## an isolated pair of neutral C and Ba atoms, lowest electronic state found, head-on collision, by centre-of-mass energy
scalar-relativistic ωB97M-V results
remark: not checked against measurements
distance of closest approach at 1 eV: 1.622 Å
distance of closest approach at 3 eV: 1.526 Å
distance of closest approach at 10 eV: 1.352 Å
distance of closest approach at 30 eV: 1.150 Å
distance of closest approach at 100 eV: 0.900 Å
distance of closest approach at 300 eV: 0.658 Å

## an isolated pair of neutral W and Pb atoms, lowest electronic state found, head-on collision, by centre-of-mass energy
scalar-relativistic PBE0 results
remark: not checked against measurements
distance of closest approach at 300 eV: 1.033 Å
distance of closest approach at 1000 eV: 0.785 Å
distance of closest approach at 3000 eV: 0.592 Å

## two-atom system of uncharged Cd and Os in free space, lowest-energy electronic solution found, head-on encounter, energy as ECM
scalar-relativistic ωB97M-V results
remark: not checked against measurements; lacks spin-orbit coupling, which matters here
distance of closest approach at 1 eV: 2.254 Å
distance of closest approach at 3 eV: 2.059 Å
distance of closest approach at 10 eV: 1.797 Å
distance of closest approach at 30 eV: 1.528 Å
distance of closest approach at 100 eV: 1.232 Å

## two-atom system of uncharged K and Fe in free space, lowest-energy electronic solution found, head-on encounter, energy as ECM
scalar-relativistic LDA results
remark: not checked against measurements
distance of closest approach at 1 eV: 1.755 Å
distance of closest approach at 3 eV: 1.591 Å
distance of closest approach at 10 eV: 1.374 Å
distance of closest approach at 30 eV: 1.157 Å
distance of closest approach at 100 eV: 0.897 Å
distance of closest approach at 300 eV: 0.690 Å

## two-atom system of uncharged O and Rh in free space, lowest-energy electronic solution found, head-on encounter, energy as ECM
scalar-relativistic ωB97M-V results
remark: not checked against measurements
distance of closest approach at 1000 eV: 0.4464 Å
distance of closest approach at 3000 eV: 0.2909 Å

## two-atom system of uncharged Cr and La in free space, lowest-energy electronic solution found, head-on encounter, energy as ECM
scalar-relativistic ωB97M-V results
remark: not checked against measurements
distance of closest approach at 1000 eV: 0.615 Å
distance of closest approach at 3000 eV: 0.442 Å

## two-atom system of uncharged Cr and Se in free space, lowest-energy electronic solution found, head-on encounter, energy as ECM
scalar-relativistic ωB97M-V results
remark: not checked against measurements
distance of closest approach at 1000 eV: 0.547 Å
distance of closest approach at 3000 eV: 0.3842 Å

## an isolated pair of neutral Ag and Au atoms, lowest electronic state found, head-on collision, by centre-of-mass energy
scalar-relativistic r2SCAN results
remark: not checked against measurements
distance of closest approach at 1000 eV: 0.749 Å
distance of closest approach at 3000 eV: 0.551 Å